Computed values

the Rh2Si-terminated MnP-type RhSi(101) / 4 atomic planes of hcp Ru(0001) / Rh2Si-terminated MnP-type RhSi(101) junction (listed from the bottom up, matched at 3:12:3 surface cells, strained by up to 2.8%, close-packed rows parallel, the two leads twinned) was studied in DFT-r2SCAN (remark: this method missed its lab check; an idealized interface), where its Wa(Ru/top RhSi) equals 3.68 J m-2.
the step NH2* + O* → NH* + OH* on the Al-terminated γ-TiAl(110) surface was studied in harmonic transition-state theory on optB88-vdW//rev-vdW-DF2 (remark: the same calculation in rev-vdW-DF2 missed its lab check on barriers; the saddle has no imaginary mode on a rigid slab; a lower minimum lies just before the saddle), where its lg(kf/s⁻¹) at 200 °C, site-normalised, unit coverages equals 2.5, its lg(kf/s⁻¹) at 300 °C, site-normalised, unit coverages equals 4.2 and its lg(kf/s⁻¹) at 400 °C, site-normalised, unit coverages equals 5.5.
monolayer WSe2 with an adsorbed Sb_6 cluster (lowest form found, unreacted with the surface) was studied in rev-vdW-DF2 (remark: the same calculation in r2SCAN+rVV10 missed its lab check), where its island binding energy per atom with respect to well-separated adatoms (> 0 if bound) equals 2.21 eV, its reaction energy for cluster(N) → cluster(N−1) + isolated adatom, all adsorbed equals 2.70 eV, its energy released per atom on forming the adsorbed cluster from free gas-phase atoms (positive if exothermic) equals 2.52 eV, its binding energy relative to separate adsorbed clusters of 4 and 2 atoms (positive if bound) equals 1.18 eV and its binding energy relative to separate adsorbed clusters of 3 and 3 atoms (positive if bound) equals 2.48 eV.
Within r²SCAN+rVV10, methoxytrimethylsilane adsorbed on amorphous HfO2 with 6.7 OH per nm² (1.19 nm² cell) (remark: one patch of a glass that a learned potential made) is found to have a shortest O–Hf distance between the molecule and the surface (O in the molecule, Hf in the surface) of 2.39 Å and a net charge of the adsorbed molecule by Bader charge analysis of 0.01 e.
Within ωB97M-V//ωB97X-D3(BJ), the gas-phase ion-pair formation e⁻ + SiH(NMe2) → SiH⁺ + NMe2⁻ + e⁻ (remark: not checked against measurements) is found to have an Eth (thermochemical, 0 K) of 11.36 eV.
Within DFT-r2SCAN, Te replacing Pt at the coherent twin interface with (111) twin plane in platinum (Fm-3m, #225) (remark: not checked against measurements) is found to have a segregation energy at the site closest to the fault plane (negative = bound) of -0.152 eV.
the bimolecular gas-phase abstraction step H + NbI5 → NbI4 + HI was studied in PW6B95-D3(BJ) on a saddle from the learned potential OrbMol-v2 (remark: not checked against measurements; DFT didn't confirm this saddle), where its relative electronic energy of the doublet TS (separated reactants = 0) equals 5.2 kJ/mol.
Within r²SCAN+rVV10 + harmonic transition-state theory on rescaled r²SCAN geometries and vibrations, interstitial N diffusion in titanium disilicide (Fddd, #70) (with a the shortest axis and c the longest, in the fastest direction, along [010]) (remark: not checked against measurements) is found to have a log₁₀[D(100 °C)/(m² s⁻¹)] of -19.6, a log₁₀[D(400 °C)/(m² s⁻¹)] of -13.6, a log₁₀[D(800 °C)/(m² s⁻¹)] of -10.8, an apparent activation energy of the diffusion coefficient at 400 °C of 1.00 eV and a log₁₀[D₀/(m² s⁻¹)] at 400 °C of -6.1.
An O atom (bonded to 4 In; to 3 In without the defect; 2.77 Å from the defect) at an O vacancy (charge +2; the missing O was bonded to 4 In; nearest metals In at 2.2 Å, In at 2.3 Å, In at 2.3 Å, In at 2.7 Å and In at 3.6 Å) in amorphous In2O3 (a-In2O3) was studied in LAK on r²SCAN geometries (remark: such values missed their lab check; a learned potential made the glass; includes a lasting rearrangement of the glass), where its ¹⁷O QCC (C_Q) equals -1.13 MHz.
Within PBEsol (partly with r²SCAN force constants) + T-matrix and Boltzmann transport, an O atom occupying a N lattice site (O_N) in wurtzite indium(III) nitride (charge +1, no free-carrier scattering, 1e20 defects/cm³) (remark: the same calculation in r2SCAN missed its lab check on dopants that give free carriers; the defect's scattering is probably a little low; the host's gap nearly or wholly closes in this functional) is found to have a lattice thermal conductivity perpendicular to the c axis at 300 K of 91.3 W/(m K) and a κL ∥ c at 300 K of 97.6 W/(m K).
A surface Al atom (bonded to 6 Ru, and to 2 O of the adsorbate; 0.2 Å above the adsorbate-free surface's top heavy atom) beside reacted O2 (split into 2 × O (on Al and Ru)) on clean (110)-oriented RuAl surface (coverage 1.00 per nm²) was studied in RPBE ΔSCF on r²SCAN+rVV10 geometries (remark: its lab check passed, but had no case like this; its calibration, in a metal, may not carry over; other products may be lower), where its Al 2p3/2 XPS peak position on a Fermi-referenced binding-energy scale calibrated with one measured line equals 72.50 eV.
gaseous LiCl (name: lithium chloride) was studied in ωB97M-V//ωB97X-D3(BJ), where its adiabatic EA equals 0.43 eV.